First-principles data

Compound & Symmetry & System & Method & Remark & Result \\
\hline
NiSe$_{2}$ & #164 & freestanding sheet, 2 layers & DFT-LDA & - & energy of cleavage 0.67 J/m2 \\
SrGaBi & #62 & - & DFT (r2SCAN) & - & cell length a 8.495 angstrom; b lattice parameter 4.897 angstrom; unit-cell parameter c 9.334 angstrom; theoretical density 6.267 g/cm^3; mean nearest-neighbour distance 2.978 angstrom; shortest nearest-neighbor distance 2.688 angstrom \\
NaMg$_{2}$AlSe$_{2}$S$_{2}$ & #42 & - & DFT (r2SCAN) & - & electron effective mass m* 0.27 m_e \\
Bi$_{2}$In$_{2}$Sb$_{2}$Se$_{9}$ & #12 & - & r2SCAN+D3(BJ) & - & average volume per atom 27.3 A^3/atom \\
Hf$_{3}$TiAu$_{4}$ & #42 & - & MACE-MPA-0 (machine-learned potential) & - & average volume per atom 19.0 A^3/atom \\
LaGaAl$_{3}$(100) slab & #107 & 8.5 Å film & BEEF-vdW & doubtful: it includes the strain energy of another functional's geometry & surface energy σ 0.98 J/m2 \\
Ta$_{2}$Rh$_{2}$In & - & (001)-cut slab, about 8 Å thick (on the ordered crystal's own axes), with Nb for the outermost Ta & DFT (PBEsol) & - & D(E) averaged from about 0.2 eV below to about 0.2 eV above E$_{F}$ 1.050 states/eV per atom \\
MoN & #194 & - & DFT (PBEsol) & - & D(E) averaged from about 0.4 eV below to about 0.4 eV above E$_{F}$ 0.432 states/eV per atom \\
WO$_{3}$ & #129 & tungsten-site bismuth, 12.5% Bi & DFT (r2SCAN) & - & cell length a 5.399 angstrom; ⟨d⟩ from the doped site to its 6 NNs 2.040 angstrom \\
Cu$_{5}$Al$_{4}$(110) slab & #139 & 11.1 Å film & DFT (r2SCAN) & - & D(E) averaged from about 0.2 eV below to about 0.2 eV above E$_{F}$ 0.386 states/eV per atom \\
TaMoAs$_{2}$ & #164 & - & hybrid DFT (HSE06) & - & D(E) averaged from about 0.4 eV below to about 0.4 eV above E$_{F}$ 0.353 states/eV per atom \\
monoclinic MnGeO$_{3}$ & - & - & HISS & not the ground state & theoretical electronic band gap 3.44 eV \\
CaPS$_{3}$ & - & phosphorus-site germanium in a sheet, 1 in 6 & N12-SX & doubtful: the cell's symmetry or starting geometry may have kept it from a lower structure & theoretical largest energy gap near the Fermi level 2.383 eV; theoretical energy gap between occupied and unoccupied states 1.158 eV; maximum site-projected spin moment 0.126 Bohr magnetons \\
Zr3SnO8 & Immm & - & hybrid DFT (HSE06) & - & theoretical density 5.706 g/cm^3; mean nearest-neighbour distance 2.079 angstrom; cell length a 6.475 angstrom; b lattice parameter 6.819 angstrom; unit-cell parameter c 6.860 angstrom; average distance d$_{avg}$ from Sn to the 6 nearest atoms 2.074 angstrom \\
Nb$_{5}$In$_{2}$ & #12 & - & DFT (r2SCAN) & - & cell length a 10.08 angstrom; b lattice parameter 3.565 angstrom; unit-cell parameter c 7.451 angstrom; theoretical density 8.665 g/cm^3; mean nearest-neighbour distance 2.846 angstrom; interaxial angle β in the conventional cell 96.52 degrees \\
WMoPd4 & P4/mmm & (101) surface, 10.6 Å film & hybrid DFT (HSE06) & doubtful: it includes the strain energy of another functional's geometry & surface energy σ 2.04 J/m2 \\
NiCu$_{2}$O$_{4}$ & #70 & nickel-site palladium, 1 in 4 & DFT (PBEsol) & - & substitutional energy 1.77 eV \\
La$_{2}$Sb(101) slab & #129 & 12.3 Å film & DFT (PBEsol) & doubtful & D(E) averaged from about 0.2 eV below to about 0.2 eV above E$_{F}$ 1.361 states/eV per atom \\
ZrAu$_{2}$(100) slab & #139 & 7.1 Å film & HISS & - & theoretical electronic band gap 0.00 eV \\
Ca$_{3}$Cu$_{2}$Mn$_{2}$As$_{4}$ & #164 & arsenic-site germanium (3-fold site), 1 in 12 & DFT (r2SCAN) & - & substitutional energy 1.30 eV \\
Hf$_{2}$Cr$_{3}$Al & #166 & neutral vacancy on the aluminum sublattice, 24-atom cell, from the pure elements & hybrid DFT (HSE06) & doubtful: it includes the strain energy of another functional's geometry & formation energy E$_{f}$ 4.15 eV \\
Bi$_{2}$SSeI$_{2}$ & #6 & - & r2SCAN+rVV10 & - & theoretical smallest direct gap 1.966 eV \\
ZrSnS$_{4}$ & #74 & - & PET-MAD-S 1.6+D3(BJ) (machine-learned potential) & - & formation energy from the elements -1.21 eV per atom \\
Hf$_{4}$Ru$_{3}$Ir(100) slab & #139 & 11.4 Å film & hybrid DFT (HSE06) & - & D(E) averaged from about 0.2 eV below to about 0.2 eV above E$_{F}$ 0.369 states/eV per atom \\